First-principles data

## amorphous oxide of In and Zn in the atomic ratio 1:1, O atom (neighbours Zn at 1.93 Å (which has 4 O), Zn at 1.95 Å (4 O), Zn at 1.98 Å (4 O), In at 2.29 Å (6 O)), non-defective cell, melt-quench realization 5, spectrum broadened by 1 eV, photon energies calibrated using the experimental ZnO peak
r2SCAN with half a core hole results
remark: not checked against measurements; a learned potential made the glass
maximum cross-section σ_max of the 1st of 4 O K-edge absorption peaks: 0.89 Mb
O K-edge XAS intensity at the top of peak 2 of 4 (as a cross section): 1.15 Mb
absolute height of the 3rd of 4 oxygen K-edge absorption peaks: 0.73 Mb
O K-edge NEXAFS peak height (absolute cross section, 4th of 4 peaks): 0.52 Mb

## second intermediate in the aqueous cleavage of the Si-Si bond of SiH(SiH3)(OH)-SiH3 (a cluster model of silicon) by OH⁻ with N(CH3)4⁺, 3 further explicit waters, etchant at 1 mol/L, its parts already together, associative path; at this point: with the bond broken and a new group on the center
B3LYP-D4/C-PCM results
Si–Si distance to the leaving group: 4.244 Å

## an O vacancy near the interface of orthorhombic Hf0.5Zr0.5O2(100) on amorphous Al2O3, 1.3 Å into the amorphous Al2O3 from interface 1, total charge 0, reaction: the O vacancy + H2 → 2 H on its cations
HSE06 results
remark: one path at one site in one model; not checked against measurements
activation energy for the reverse reaction, Ea,r: 2.17 eV

## In_Mg-doped MgZnO₂ (Pmc21) at 6.25% site fraction, 1.3×10²¹ In/cm³, neutral dopants arranged periodically in an ordered alloy, fixed undoped r2SCAN cell, without spin-orbit interaction
TASK on r2SCAN geometries results
remark: not checked against measurements
VBM shift upon doping, with host-core alignment: -0.029 eV
spectral weight retained by the valence band edge: 98 %
In character at the top of the valence band: 0.2 %
doping-induced conduction band edge shift (aligned at the host cores): -0.430 eV
Bloch spectral weight of the CB edge: 90 %
fraction of the conduction band edge state on indium: 13 %

## reactant complex of the gas-phase ligand exchange Ta((CH3)3CN)(N(CH3)2)3 + SiH2Cl2 → TaH((CH3)3CN)(N(CH3)2)2 + SiHCl2N(CH3)2, singlet spin state
ωB97X-D3(BJ) results
S − S(separated reactants) at 298 K and 1 bar: -196.3 J/(mol K)
Ta–Cl distance for the extra bond between the two reactants: 2.82 Å
Mayer bond order of the extra tantalum–chlorine bond connecting the two reactant fragments: 0.33
net charge of the first reactant fragment from Hirshfeld population analysis: 0.20 e

## aqueous [TiO(C6H4NO2)(OH)3]²⁻, distorted octahedral, singlet, ligand bound by 1 carboxyl O and 1 ring N; ligand, in any protonation state: picolinate
ωB97M-V/SMD//B3LYP-D4 with no outer waters results
Ti IAO atomic charge: 1.34 e
intrinsic atomic orbital charge on the picolinate ligand: -0.73 e
q_IAO(O_oxo): -0.84 e
mean partial charge per coordinated hydroxide in the intrinsic atomic orbital basis: -0.59 e
intrinsic atomic orbital (IAO) charge of the most positive hydrogen: 0.375 e

## reaction Hf(NH2)CpCl* + H* → Hf(NH2)(Cp)* + HCl* on Hf/N-terminated HfN(100)
rev-vdW-DF2 results
remark: this method missed its lab check; freeing the products takes more than this barrier; probably too high; only an estimate, as no saddle converged; a reactant or product has no intact minimum
barrier height from the separately adsorbed reactants: 2.78 eV

## polar orthorhombic (Pca21) HfO2 with Nd on 6.25% of the cation sites and compensating vacancies on 1.56% of the O sites, (111) film at 0% biaxial strain, one quasi-random Hf30Nd2O63 cell, uniform polarization reversal with oxygen crossing the cation planes, through Pbcm
PBEsol results
remark: the same calculation in r2SCAN+rVV10 missed its lab check; real films switch at far lower fields
homogeneous-switching coercive field from the path's steepest slope, forward: 18.6 MV/cm
intrinsic coercive field from max. dE/dP along the path, backward switching: 18.1 MV/cm

## short-circuited W(110)/Pca2_1-Hf₀.₅Zr₀.₅O₂(001)/W(110) heterostructure, single-domain ordered alloy film of 8 cation planes, atomically sharp contacts to bcc tungsten strained to match it, P with respect to cubic fluorite, 1/6 additional oxygen per outermost cation at the upper contact, polarized toward that contact
LDA on r2SCAN+rVV10 geometries results
remark: not checked against measurements
top-contact Schottky barrier for electrons minus that of the stoichiometric contact: -0.03 eV

## β-gallia, Os replacing Ga (Os_Ga), charge +2, spin 3/2, on the Ga site with 6 O at a mean 2.00 Å, about Cs symmetry, nucleus: Os with 6 O at 1.92 to 2.00 Å, part of the defect and with the most spin
r2SCAN on HSE06 geometries results
remark: transition-metal guests' couplings missed their lab check; the orbital term is left out, and may be large; the isotropic part lacks core polarization; in a test radical the isotropic part was over 25% off the all-electron value
dipolar hyperfine coupling constant T of ¹⁸⁹Os (A∥ = A_iso + 2T): 1.46 MHz

## amorphous indium gallium zinc oxide with an atomic ratio of In:Ga:Zn = 5:1:6, O atom (bonded to 2 In and 2 Zn; 3.59 Å from the defect) (the lower in shift of 2 such) at interstitial H (charge -1; as a hydroxyl; nearest metals Zn at 2.3 Å, Zn at 2.4 Å, Zn at 2.5 Å, In at 2.5 Å and Zn at 2.8 Å)
r2SCAN results
remark: not checked against measurements; a learned potential made the glass; it may ionize in a larger cell; metals trap two of the electrons, and in HSE06 such forms are almost never as stable as charge +1; without the cell's charged background, about 0.2 eV higher per unit of positive charge; with the core hole its sign may differ
O 1s XPS binding energy shift (initial-state approximation) referenced to the mean of all O sites in the defect-free film: -0.13 eV
initial-state O 1s core-level shift (CLS) from the same atom's binding energy in the pristine structure: -0.17 eV

## hydroxylated (0001) surface of α-Al₂O₃ with a bridging OH density of 15.3 nm⁻², Mg atom (bonded to 3 C, and to 3 O of the surface) of intact adsorbed MgCp2, θ = 0.73 nm⁻²
PBEsol ΔSCF on r2SCAN+rVV10 geometries results
remark: its lab check passed, but had no case like this; partly dissociated, with a bond stretched by over 18%; its calibration, in a metal, may not carry over
Mg 2p3/2 BE (vs. E_vac of the adsorbate-free surface, one-point calibration to experiment): 53.64 eV

## Si(OH)₂F-OH + HF + H₃PO₄ in water, Si-O bond cleavage, reactants plus 3 explicit H2O, preformed etchant complex conc. 1 M, associative mechanism
PBE0-D3(BJ)/SMD//B3LYP-D4 results
remark: this method missed its lab check
maximum Gibbs energy rise from the reactants or any minimum to a later transition state at 25 °C: 41.2 kJ/mol
log10 of the Eyring rate constant per bond (s⁻¹) at 25 °C and 1 M preassociated etchant: 5.6

## ordered Hf₀.₅Zr₀.₅O₂ (Pc), Ti replacing Hf next to Al replacing Zr (Ti_Hf–Al_Zr), polar orthorhombic phase, Hf and Zr in alternate (001) planes, charge 0, spin 1/2, about C1 symmetry, nucleus: Zr with 7 O at 2.03 to 2.30 Å, 3.69 Å from the atom with the most spin
PBEsol on HSE06 geometries results
remark: a lower, rearranged state exists; the isotropic part lacks core polarization
Zr-91 spin-dipolar hyperfine constant A_dip (A∥ = A_iso + 2A_dip): 0.15 MHz

## zircon-type hafnium orthosilicate, F replacing O next to B replacing Si (F_O–B_Si), charge +1, spin 1/2, about Cs symmetry, nucleus: Hf with 8 O at 2.10 to 2.31 Å, 4.01 Å from the atom with the most spin
DD-PBE0 on HSE06 geometries results
net unpaired spin inside the atomic Voronoi polyhedron: 0.001 electrons

## wurtzite gallium(III) nitride (P6₃mc), Zn replacing Ga next to Mn replacing Ga (Zn_Ga–Mn_Ga), charge +1, spin 1, about Cs symmetry, nucleus: Ga with 4 N at 1.93 to 2.03 Å, 3.2 Å from the atom with the most spin
HSE06 results
remark: the isotropic part lacks core polarization
smallest-magnitude principal value of the ⁶⁹Ga hyperfine tensor: 22.4 MHz
intermediate-magnitude principal value of the ⁶⁹Ga hyperfine tensor: 22.5 MHz
gallium-69 hyperfine parameter along the principal axis of strongest coupling: 27.1 MHz

## the reaction [Al(N(CH3)2)3]2(g) + 1/2 [RhCl(CO)2]2(g) → RhAl(s) + Al(N(CH3)2)2Cl(g) + 4 CH3NCH2(g) + 2 CO(g) + 2 H2(g)
ωB97M(2) with measured sublimation enthalpies and rev-vdW-DF2's formation energy of the solid results
remark: the same calculation in ωB97M-V missed its lab check
reaction enthalpy at 298 K: 5.51 eV

## the aqueous cleavage of the Sc-O bond of Sc(OH)F(H2O)-OSc(OH)2(H2O) (a cluster model of Sc2O3) by water, 3 further explicit waters, in pure water, hydrolysis
LC-ωPBE-D3(BJ)/SMD//B3LYP-D4 results
remark: this method missed its lab check; the metal has fewer neighbors than in many solids, so may react far more easily than its film; the metal may hold too few waters; ωB97M-V's barriers on metals are below measured ones; forms with a further bridge, which can be much lower, were left out
maximum Gibbs energy rise from the reactants or any minimum to a later transition state at 25 °C: 38.8 kJ/mol
log10 k (Eyring, per bond, k in s⁻¹, 25 °C, pure water): 6.0

## slab of Pca2_1 Hf₀.₅Zr₀.₅O₂(111) in contact on both sides with the (111) surface of short-circuited rhodium electrodes, 6 cation planes thick, ordered alloy, fcc Rh strained to fit the film, abrupt single-domain model, polarization counted from cubic fluorite, with 1/2 O added for each outermost cation at its top interface, polarized toward the top interface
RPBE on r2SCAN+rVV10 geometries results
remark: the same calculation in HSE06 missed its lab check
φBn at the interface where P points from the electrode into the film: 1.98 eV
electron injection barrier at the electrode to which the polarization points: 2.56 eV
Φp (P pointing away from the interface): 2.18 eV
Φp (P pointing toward the interface): 1.59 eV

## La-substituted HfO₂ in the monoclinic P21/c structure (6.25% of cation sites, filled layer by layer in adjacent planes normal to the polar phase's c axis) with charge-balancing vacancies on 1.56% of the O sublattice, unstrained Hf₃₀La₂O₆₃ supercell
r2SCAN+rVV10 results
remark: not checked against measurements
average high-frequency dielectric constant ε∞: 4.58

## (1̄11)-oriented monoclinic HfO₂ with a hydroxylated surface holding 2.3 terminal OH, 2.3 bridged OH and 2.3 H₂O per square nanometre, C atom (in C2H6Al; bonded to 3 H and Al; C-Al 1.96 Å) of the adsorbed product of the step O-H* + AlMe3 → O-AlMe2* + CH4, θ = 0.76 nm⁻²
PBEsol ΔSCF on r2SCAN+rVV10 geometries results
remark: not checked against measurements; the product may have lower forms
C 1s binding energy shift relative to C bonded to 3 H and Al in gas-phase trimethylaluminum: -1.42 eV

## amorphous oxide of Ga and Zn in the atomic ratio 1:5, O atom (neighbours Ga at 1.84 Å (which has 4 O), Zn at 1.91 Å (3 O), Zn at 1.99 Å (4 O); 3.03 Å from the defect) at an O vacancy (charge +2; the missing O was bonded to 1 Ga and 3 Zn; nearest metals Zn at 2.3 Å, Zn at 2.4 Å, Zn at 2.5 Å, Ga at 3.1 Å and Zn at 3.4 Å)
LAK on r2SCAN geometries results
remark: such values missed their lab check; a learned potential made the glass; includes a lasting rearrangement of the glass
C_Q(¹⁷O): -2.94 MHz
quadrupolar asymmetry: 0.82

## the reaction N2H4* → 2 NH2* on Ru(10-15) precovered with 1.2 chd per nm², 1.69 nm² cell, chd: 1,3-cyclohexadiene
r2SCAN+rVV10//rev-vdW-DF2 results
remark: the same calculation in rev-vdW-DF2 missed its lab check on clean surfaces' barriers; any barrier to entering the layer is left out
transition-state energy referenced to the vapour-phase reactant: -1.47 eV

## F/Si(111), coverage 10.4 F nm⁻², adsorbed on the clean 2×2 adatom/rest-atom reconstruction, removal of one surface atom as SiF3(g), surface unit cell of 1.53 nm²
HSE06//r2SCAN+rVV10 results
remark: not checked against measurements; a rebuilt layer, which a real surface needn't reach; an upper bound
ΔE_removal at the most favorable site found, with any ligands drawn from the surface: 2.90 eV

## zinc-blende gallium(III) arsenide (F4̄3m), Ti interstitial defect (Tiᵢ), M_tot = 2 μ_B at q = +2, M_tot = 3 μ_B at q = +1
DD-r2SCAN results
remark: such values missed their lab check
vertical emission energy for recombination of a conduction band electron with the defect in charge state +2: 0.73 eV
E_abs for electron photoemission to the conduction band from q = +1 (vertical): 0.95 eV
vertical PL energy, valence band hole captured by the defect at q = +1: 0.39 eV
Franck-Condon photoionization energy for hole release from charge +2: 0.62 eV

## α-cristobalite SiO2(101) with 4.9 single silanols per nm², reaction Sn-O-H* + Zr(NMe2)4 → Sn-O-Zr(NMe2)3* + HNMe2 (next cycle's ligand exchange; following O-H* + SnCl4 → O-SnCl3* + HCl and then O-SnCl3* + H2O → O-SnCl2(OH)* + HCl and then O-SnCl2(OH)* + H2O → O-SnCl(OH)2* + HCl and then O-SnCl(OH)2* + H2O → O-Sn(OH)3* + HCl; the grafted Sn is bonded to one O and one OH of the surface), 1.63 nm² cell
HSE06-D3(BJ)//r2SCAN+rVV10 results
remark: r2SCAN+rVV10 missed its lab check on barriers; no saddle was found; the barrier from the intact adsorbed state is unknown; the starting surface has a lower form
overall energy barrier including desorption (largest rise from any state to a subsequent one): 1.17 eV

## amorphous oxide of Ga and Zn in the atomic ratio 5:1, Zn atom (bonded to 4 O at 1.91 to 2.11 Å), quenched structure 7, no defects
r2SCAN results
remark: such values missed their lab check; a learned potential made the glass
⁶⁷Zn C_Q: -25.8 MHz
quadrupolar asymmetry: 0.78

## reaction of Sn(CH₃)F₃ with HF to form SnF₄ and CH₄ in the gas phase
PBE0-D3(BJ)//ωB97X-D3(BJ) results
remark: the same calculation in ωB97M-V missed its lab check on activation energies
ΔH‡ (298 K, singlet path, vs. separated reactants): 112.4 kJ/mol

## gaseous Rh(O2CH)2, name: bis(formato)rhodium
binary-encounter-Bethe (BEB) theory on G0W0 levels//ωB97X-D3(BJ) results
remark: not checked against measurements
k_ion (Maxwellian electrons, kBT = 2 eV): 3e-16 m³/s
k_ion (Maxwellian electrons, kBT = 3 eV): 2.6e-15 m³/s
k_ion (Maxwellian electrons, kBT = 5 eV): 1.8e-14 m³/s
k_ion (Maxwellian electrons, kBT = 10 eV): 9.8e-14 m³/s

## rutile TiO₂, clean (110) surface, ordered monolayer of the sulfonic acid C4H10O3S (R-SO3H → RSO3* + H*, R = butyl, H* on a surface anion), Γ = 3.49 molecules nm⁻², 2/cell
r2SCAN+rVV10 on rev-vdW-DF2 geometries results
remark: this kind of calculation missed its lab check; sensitive to the slab's thickness; such changes were mostly too negative
surface-dipole contribution to the work function change on coating (vacuum-level step, no band bending): -0.57 eV

## reaction AlCpI2* → AlCpI* + I* on Al/Cu-terminated η2-CuAl(001) (axes b < c < a)
RPBE//rev-vdW-DF2 results
remark: an adsorbate's ring lies on the surface, and has nearly left its metal; the barrier may be too low, as DFT didn't follow the whole path
Ea from the adsorbed reactant: 0.03 eV

## bilayer of H-WSTe (S-W-Te from the bottom) in AbA CbC stacking, stacking listed bottom to top, anions in uppercase
HSE06 on r2SCAN+rVV10 geometries results
remark: not checked against measurements
calculated band gap: 0.4 eV